At the r2SCAN+rVV10 level, NH₂ on an a-Al₂O₃ surface with an OH density of 7.2 nm⁻² (coverage 0.90 per nm², intact) (remark: one small patch, and a learned potential made the glass; the surface is metastable, as it has a lower form) shows a Q_Bader(adsorbate), net of -0.04 e, an adsorbate-induced shift of the vacuum level of -0.58 eV and an absolute value of the Hirshfeld magnetic moment on the adsorbate of 0.88 Bohr magnetons.
At the r²SCAN level, a Zn atom (bonded to 4 O at 1.94 to 2.14 Å) in amorphous InGaZnO4 of low density (5.53 g/cm³) (defect-free, quenched sample 5) (remark: such values missed their lab check; a learned potential made the glass) shows a ⁶⁷Zn quadrupole coupling C_Q (eQV_zz/h) of -19.3 MHz and an electric field gradient asymmetry parameter of 0.67.
At the ωB97M(2) with measured sublimation enthalpies level, the reaction of MoBr₄(g) with 2 H₂(g) to give Mo(s) and 4 HBr(g) (remark: the same calculation in ωB97M-V missed its lab check) shows a ΔH_rxn(298 K) of 0.14 eV.
According to rev-vdW-DF2 with HSE06 band edges, B_Hf in zircon-type hafnium orthosilicate (with the pure elements as reservoirs) (remark: not checked against measurements) has a formation energy ΔEf with the Fermi level at the center of the bandgap of 7.94 eV and a q minimizing the formation energy E_f(q) at EF = Eg/2 above the VBM of -1 e.
At the HSE level, Mg on Si's site in β-Si3N4 [P63/m] (in its lowest form at each charge) (remark: not checked against measurements) shows a relaxation volume at charge -2, Fermi level at the top of the valence band of 10.1 Å³, a relaxation volume for q = -2, EF at the CBM of 5.7 Å³, a dΔE_f/dε for (001) in-plane biaxial strain (positive in tension), q = -2, εF = 0 at the VBM of -211 meV/%, a minimum ∂E_form/∂ε over orientations, uniaxial tension along [100] with lateral relaxation, charge state -2, Fermi level at Ev of -98 meV/% and a max ∂E_form/∂ε for [100] uniaxial stress, tension positive, maximum taken over orientations, charge state q = -2, εF = VBM of -21 meV/%.
At the RPBE//rev-vdW-DF2 level, the reaction 15/2 Mo3Si(s) + Mo(N(CH3)2)4(g) → 3/2 Mo5Si3(s) + Si3N4(s) + 8 Mo2C(s) + 12 H2(g) (remark: this method missed its lab check, putting depositions too far uphill) shows an electronic energy of reaction of -2.05 eV, a reaction free energy at 200 °C with each gas at 1 bar of -10.44 eV, a reaction free energy at 300 °C with each gas at 1 bar of -11.64 eV and a reaction free energy at 400 °C with each gas at 1 bar of -12.87 eV.
At the transition-state theory on r2SCAN+rVV10 level, the reaction Ru(tmm)(CO)3 → Ru(CO)3* + tmm* (Ru(tmm)(CO)3 = tricarbonyl(trimethylenemethane)ruthenium) at a full inhibitor layer of benzenethiol (bound by PhSH → C6H5S* + ½ H2; 5.4 per nm²) on bare (111) face of copper (1.48 nm² cell, gas at 10 Pa) (remark: not checked against measurements; a surface atom is drawn up, over an unknown barrier; from a constrained structure, not a true saddle; its electronic state is in doubt; with estimated vibrations) shows a lg(A/s⁻¹) for the forward reaction of the adsorbed reactant, T = 250 °C of 13.3 and a lg(k/s⁻¹) for the reaction starting from the adsorbed state, 250 °C of -22.8.
At the LAK on r2SCAN geometries level, an O atom (bonded to 4 In; 3.15 Å from the defect) at interstitial H (charge +1; as a hydroxyl; nearest metals Zn at 2.4 Å, Zn at 2.6 Å, Zn at 2.6 Å, In at 2.7 Å and In at 2.8 Å) in amorphous In-Zn oxide (In:Zn = 1:2) (remark: such values missed their lab check; a learned potential made the glass) shows a C_Q (e²qQ/h) of ¹⁷O of 4.46 MHz.
At the transition-state theory on PBE0-D3(BJ) level, the gas-phase reaction As(NHMe)3 → AsH(NHMe)2 + HN=CH2 (remark: not checked against measurements) shows a log10 of the high-pressure-limit rate constant in s⁻¹ at 200 °C of -9.7, a log10 of the high-pressure-limit rate constant in s⁻¹ at 300 °C of -5.7 and a log10 of the high-pressure-limit rate constant in s⁻¹ at 400 °C of -2.9.
According to HSE, Tiᵢ in baddeleyite-type hafnia (charge -1, spin 1/2, about C1 symmetry, nucleus: Hf with 7 O at 2.10 to 2.30 Å and 1 Ti at 2.51 Å, 2.51 Å from the atom with the most spin) has a spin-up minus spin-down electron count in the atom's Voronoi cell of 0.070 electrons, a p-orbital spin population in the atom's PAW sphere of 0.001 electrons and a d-projected spin magnetization within the atom's PAW sphere of 0.068 electrons.
At the HISS level, interstitial hydrogen in amorphous indium gallium oxide (In:Ga = 3:1) (remark: a learned potential made the glass; not checked against measurements) shows a σ_sites of the minimum single-hop proton hopping barrier to another O, q = +1 of 0.25 eV.
According to r²SCAN, silicon (Si) [Fd3̄m] (in compression along [100], other stresses relaxed) has a σ_true (compression positive) at compressive strain ε = 0.8% of 1.07 GPa, a σ_true (compression positive) at compressive strain ε = 2% of 2.65 GPa, a σ_true (compression positive) at compressive strain ε = 4% of 5.14 GPa, a σ_true (compression positive) at compressive strain ε = 6% of 7.40 GPa, a σ_true (compression positive) at compressive strain ε = 8% of 9.29 GPa and a σ_true (compression positive) at compressive strain ε = 10% of 10.8 GPa.